Relaxed structures from a DFT study of Fe on Ga's site next to Ge on Ga's site in Ga2O3 (C2/m); on the Ga site with 4 O at a mean 1.84 Å and the Ga site with 6 O at a mean 2.00 Å

They can include metastable forms, forms that only their symmetry keeps from distorting, and reference structures, such as a clean host or a free molecule. Many lattices were held, and may come from another functional. Learned potentials proposed many of the starting structures, and made any amorphous part.

A supercell with the defect (1 Fe, 66 Ga, 1 Ge and 102 O atoms, net moment 4 μB), relaxed in HSE06:
170
Lattice="-3.3507 -4.5598 -11.2842 -1.3888 -12.1593 5.641 -10.8679 6.0797 -5.6454" pbc="T T T"
Ga -13.535 1.516 -15.262
O -13.05 -4.567 -13.492
O -13.051 -1.519 -13.494
O -13.059 1.519 -13.493
Ga -10.182 -3.04 -12.953
Ga -10.182 0.001 -12.945
O -9.188 -4.557 -12.669
O -9.198 -1.521 -12.658
Ga -13.406 -6.085 -12.339
Ga -13.404 -3.043 -12.339
Ga -13.41 0 -12.333
O -11.52 -3.046 -11.655
O -11.505 -6.107 -11.648
O -5.391 -4.565 -11.649
O -11.522 -0.003 -11.649
O -13.576 -7.608 -10.929
O -7.44 -6.087 -10.934
O -13.567 -4.571 -10.929
O -7.449 -3.047 -10.917
O -13.576 -1.524 -10.929
Ga -11.718 -10.638 -10.258
Ga -11.703 -7.609 -10.249
Ga -5.553 -6.08 -10.228
Ga -11.68 -4.561 -10.247
Ga -5.553 -3.037 -10.238
Ga -11.69 -1.52 -10.239
Ga -11.691 1.52 -10.235
O -9.704 -7.661 -9.874
O -3.641 -6.088 -9.917
O -9.773 -4.567 -9.946
O -9.781 -1.522 -9.914
O -9.787 1.514 -9.907
Ge -8.771 -9.138 -9.611
Ga -8.744 -6.052 -9.605
Ga -8.793 -3.043 -9.617
Ga -8.791 -0.003 -9.622
O -11.995 -12.147 -9.09
O -12.017 -9.13 -9.099
O -5.886 -7.605 -9.073
O -12.001 -6.091 -9.102
O -5.874 -4.554 -9.086
O -12.026 -3.043 -9.087
O -5.888 -1.52 -9.079
O -12.043 0 -9.078
O -12.035 3.043 -9.077
O -8.27 -9.239 -7.961
O -8.245 -5.954 -7.888
O -8.34 -12.17 -7.839
O -8.338 -3.01 -7.848
O -8.331 0.009 -7.85
Ga -5.445 -13.679 -7.307
Ga -5.432 -10.644 -7.305
Ga -11.596 -9.121 -7.308
Ga -5.439 -7.599 -7.287
Ga -11.577 -6.077 -7.312
Ga -5.444 -4.557 -7.304
Ga -11.57 -3.035 -7.311
Ga -5.435 -1.518 -7.306
Ga -11.575 0.008 -7.307
Ga -11.574 3.038 -7.304
O -10.64 -7.606 -7.052
O -4.445 -12.166 -7.023
O -10.587 -10.635 -7.035
O -4.439 -9.124 -7.029
O -4.445 -6.075 -7.023
O -10.592 -4.554 -7.024
O -4.446 -3.038 -7.017
O -10.593 -1.509 -7.013
O -10.585 1.523 -7.01
O -10.591 4.557 -7.013
Ga -8.676 -13.687 -6.678
Ga -8.678 -10.658 -6.659
Fe -8.677 -7.577 -6.687
Ga -8.665 -4.548 -6.686
Ga -2.545 -3.042 -6.684
Ga -8.671 -1.509 -6.688
Ga -8.666 1.525 -6.695
O -6.779 -13.687 -6.006
O -6.767 -10.663 -6.017
O -12.921 -9.131 -5.999
O -6.719 -7.606 -5.956
O -12.912 -6.07 -6.005
O -6.751 -4.523 -5.992
O -6.769 -1.504 -6.006
O -6.771 1.531 -6.011
O -8.837 -12.188 -5.275
O -8.819 -9.247 -5.26
O -2.713 -4.563 -5.27
O -8.829 -3.007 -5.281
O -2.697 -1.516 -5.283
O -8.826 0.011 -5.283
O -8.825 3.049 -5.282
O -8.815 -5.947 -5.233
Ga -6.937 -12.16 -4.596
Ga -6.951 -9.117 -4.608
Ga -13.058 -7.599 -4.599
Ga -6.956 -6.074 -4.603
Ga -6.933 -3.035 -4.602
Ga -6.935 0.004 -4.604
Ga -6.936 3.043 -4.604
O -5.029 -15.201 -4.274
O -5.023 -12.167 -4.275
O -5.029 -9.132 -4.264
O -11.142 -7.6 -4.277
O -11.174 -4.551 -4.262
O -5.019 -3.026 -4.254
O -11.156 -1.518 -4.276
O -5.025 0.013 -4.273
O -11.14 1.518 -4.272
O -5.034 -6.076 -4.246
Ga -4.044 -13.685 -3.979
Ga -4.041 -10.646 -3.983
Ga -10.16 -9.132 -3.995
Ga -4.055 -7.604 -3.995
Ga -10.163 -6.067 -3.987
Ga -4.05 -4.556 -3.97
Ga -10.167 -3.042 -3.991
Ga -4.033 -1.505 -3.99
Ga -10.158 -0.006 -3.981
Ga -10.16 3.04 -3.981
O -7.259 -10.649 -3.436
O -7.306 -7.6 -3.433
O -7.254 -4.54 -3.425
O -7.275 -1.513 -3.44
O -7.279 1.527 -3.445
O -3.571 -13.686 -2.209
O -3.576 -10.648 -2.209
O -9.722 -9.117 -2.209
O -3.583 -7.613 -2.218
O -9.727 -6.078 -2.202
O -3.614 -4.556 -2.177
O -9.712 -3.043 -2.213
O -3.577 -1.504 -2.214
O -3.587 1.526 -2.206
Ga -6.816 -10.641 -1.666
Ga -6.83 -7.601 -1.673
Ga -6.815 -4.556 -1.663
Ga -6.823 -1.517 -1.67
O -5.829 -12.161 -1.371
O -5.836 -9.116 -1.371
O -5.839 -6.083 -1.352
O -11.977 -4.559 -1.379
O -5.836 -3.033 -1.34
Ga -3.926 -9.131 -1.055
Ga -10.065 -7.601 -1.06
Ga -3.926 -6.11 -1.073
Ga -10.068 -4.558 -1.06
Ga -3.926 -3.006 -1.066
Ga -3.922 -12.165 -1.048
Ga -3.927 0.011 -1.048
O -2.044 -9.105 -0.365
O -8.161 -7.582 -0.362
O -2.061 -6.053 -0.366
O -8.158 -4.559 -0.361
O -2.058 -3.064 -0.359
O -4.094 -10.629 0.362
O -4.093 -7.586 0.361
O -10.236 -6.08 0.358
O -4.143 -4.561 0.436
Ga -2.206 -10.639 1.048
Ga -2.196 -7.603 1.045
Ga -2.173 -4.56 1.065
O -6.413 -9.101 1.366
O -6.382 -6.03 1.362
Ga -5.43 -10.628 1.661
Ga -5.406 -7.605 1.673
O -2.548 -12.162 2.203
O -2.559 -9.115 2.204
O -2.523 -6.084 2.199
Ga -2.093 -12.16 3.976
